Computed values

According to r²SCAN ΔSCF on r²SCAN+rVV10 geometries, a surface Hf atom (bonded to 6 O, and to N of the adsorbate; 1.9 Å below the adsorbate-free surface's top heavy atom) beside the adsorbed product of the step O-H* + SiH2(NEt2)2 → O-SiH2(NEt2)* + HNEt2 on hydroxylated monoclinic HfO2(-111), with 2.3 terminal OH, 2.3 bridging OH and 2.3 H2O per nm² (coverage 0.76 per nm²) (remark: its lab check passed, but had no case like this; the product may have lower forms; less sure for a transition metal in a compound) has a Hf 4f7/2 chemical shift referenced to the substrate's own Hf 4f7/2 line of 0.35 eV, an initial-state contribution to the Hf 4f7/2 core-level shift relative to the substrate peak of 0.33 eV and a final-state term of ΔE_B(Hf 4f7/2) relative to the substrate peak of 0.02 eV.